Simulation summary

1. K2NaScO3 in Cmme, no. 67: r2SCAN formation energy -2.27 eV per atom
2. Ta2Nb3Al in Cmmm, no. 65: r2SCAN elastic constant (C44) 70.0 GPa, elastic constant (C55) 82.5 GPa, elastic constant (C66) 27.8 GPa
3. Mg8RhGe2 in C2/m, no. 12: r2SCAN field gradient Vzz (Rh) 4.77 ×10²¹ V/m², field gradient's asymmetry (Rh) 0.77, field gradient Vzz (Ge) -1.59 ×10²¹ V/m², field gradient's asymmetry (Ge) 0.72, quadrupole coupling size (Ge) 7.54 MHz, highest NQR line (Ge) 1.20 MHz
4. TiAgZn4 in P6/mmm, no. 191: r2SCAN elastic constant (C11) 206 GPa, elastic constant (C12) 78.5 GPa, elastic constant (C13) 50.3 GPa, elastic constant (C33) 163 GPa, elastic constant (C44) 31.9 GPa